r²SCAN run on Hf at the Σ17 (530)[001] symmetric tilt grain boundary in bcc Mo, one solute atom per 0.87 nm² (remark: only its sign was checked against measurements) finished: solute-induced change in the work of separation per solute atom in the Rice-Wang model, lowest-energy site on either fracture surface (negative = embrittling) = -0.30 eV, Δ(2γ_int), solute at its most stable site on either fracture surface = -0.06 J/m^2